## Au2CaGa2Sr (P-3m1)
OFR2 results
volume: 22.5 Å³ per atom

## orthorhombic palladium monosilicide
r²SCAN results
density of states within about 0.2 eV of the Fermi level: 0.232 states/eV per atom
shear modulus (Hill average): 70.37 GPa
Young's modulus (Hill average): 184.6 GPa
Poisson's ratio (Hill average): 0.311
longitudinal speed of sound in a polycrystal: 5.829 km/s
transverse speed of sound in a polycrystal: 3.050 km/s

## Co5Ge3 (Cmmm)
PBEsol results
formation energy: -0.22 eV per atom

## chromium ditelluride (Pnnm), ε_biax = -0.5% in the (001) plane
MACE-MPA-0 (machine-learned potential) results
remark: not the ground state
energy relative to the unstrained cell: 0.442 meV/atom
mean in-plane stress, positive in tension: -0.552 GPa

## F6PdTa (Fm-3m), under 6 GPa pressure
SCAN results
calculated band gap: 0.00 eV

## In2AlSe4 (P-42c)
r²SCAN results
volume: 29.1 Å³ per atom

## AgAuV6 (Pm-3)
HSE06 results
remark: doubtful: it includes the strain energy of another functional's geometry
formation energy: 0.14 eV per atom

## AgLa4S7 (C2/m)
SevenNet-0 (machine-learned potential) results
remark: without LO-TO splitting
highest zone-center phonon frequency: 286 cm⁻¹

## In2K2S3Te (C2), ε_biax = +1% in the (010) plane
PBEsol results
volume: 31.6 Å³ per atom

## C10H16N2O2 (P-1), under 1 GPa pressure
r2SCAN+D4 results
remark: doubtful
hole mass (harmonic mean over directions): 4.657 m_e

## Cu6O8Sn (Fm-3m), under 3 GPa pressure
r²SCAN results
reflectance at 589 nm: 17.78 %
refractive index at 589 nm: 2.321
extinction coefficient at 589 nm: 0.512
refractive index at 193 nm: 1.618
extinction coefficient at 193 nm: 1.189

## B2Ge2H12N2 (P21/c), under 3 GPa pressure
MS-PBEl results
hole mass (harmonic mean over directions): 1.352 m_e

## MoSi4Ta2Ti (Pmm2), -0.5% uniaxial deformation along [010]
PBEsol results
density of states within about 0.2 eV of the Fermi level: 0.422 states/eV per atom
energy relative to the unstrained cell: 0.209 meV/atom
uniaxial stress, positive in tension: -0.952 GPa

## MoSi2Ti2 (P4/mbm)
TPSS results
remark: doubtful: it includes the strain energy of another functional's geometry
formation energy: -0.77 eV per atom

## AsGa8P3Sb4 (C2)
PBEsol results
calculated band gap: 0.60 eV

## L12 NbRu3
vdW-DF results
density of states within about 0.2 eV of the Fermi level: 1.137 states/eV per atom
mean Fermi velocity: 4.782 10⁵ m/s

## BiRhSe (P213), under 3 GPa pressure
mBJ results
hole mass (harmonic mean over directions): 0.332 m_e

## O3-sodium cobalt oxide, +0.5% uniaxial deformation along [1-100]
PBEsol results
energy relative to the unstrained cell: 0.172 meV/atom
uniaxial stress, positive in tension: 1.416 GPa

## Ga2HfMgO6 (R3), -1.5% uniaxial deformation along [0001]
MACE-MPA-0+D3(BJ) (machine-learned potential) results
volume: 10.5 Å³ per atom

## In3Ga2Sb5 (I-4m2)
r²SCAN results
volume: 32.6 Å³ per atom

## ordered Ti2Al0.5Ga0.5 (Cmmm)
PBEsol results
formation energy: -0.32 eV per atom

## CoFeSi (P3m1), +2% biaxial strain in (11-20), no Poisson relaxation
r²SCAN results
net magnetic moment: 1.00 μB per atom

## ordered Al0.5Ga0.5N (P3m1)
LDA results
mean electron effective mass: 0.26 electron masses

## NiPtSi2 (Pm), ε_biax = +1.6% in the (001) plane
PBEsol results
volume: 13.6 Å³ per atom